Simulation summary

Pt3Al (I4/mcm), Ta substituting for Pt (site 1 of 2), 1 in 24 by rev-vdW-DF2 (remark: doubtful: it includes the strain energy of another functional's geometry) => ΔE_sub -0.44 eV
Cd4OF6 (P42/nmc), S substituting for F (site 1 of 2), 1 in 24 by SevenNet-0 (machine-learned potential) => ΔE_sub 3.93 eV
ordered CdS0.75Te0.25 (Cm), point defect Br_Te, 1 in 4 by DFT (r2SCAN) => ΔE_sub 0.16 eV
Zr3Nb2MoN6 (P3m1), point defect Ta_Nb (site 2 of 2), 1 in 8 by hybrid DFT (HSE06) (remark: doubtful: it includes the strain energy of another functional's geometry) => ΔE_sub 0.04 eV
SrMg9Y2 (C2/m), point defect Ca_Mg (site 2 of 3), 1 in 27 by DFT (r2SCAN) (remark: doubtful: it includes the strain energy of another functional's geometry) => ΔE_sub 0.52 eV
Mn2Co21B6 (Fm-3m), point defect C_B, 1 in 6 by PET-OMat-S (machine-learned potential) => ΔE_sub 1.10 eV
Cs2In2As2O (C2/m), point defect S_As, 1 in 8 by DFT (r2SCAN) (remark: doubtful: the k-mesh, or the interpolation on it, may be too coarse) => ΔE_sub -0.38 eV
NbCuAl2 (P4/mmm), point defect Zn_Cu, 1 in 8 by DFT-PBEsol => ΔE_sub -0.01 eV